At the AM05 level, SnZr2 in I4/mcm shows a formation energy of -0.50 eV per atom.
According to r2SCAN, BeZn4SeTe4 in Imm2 (+1.5% biaxial strain in the (001) plane) has a static relative permittivity of 10.7.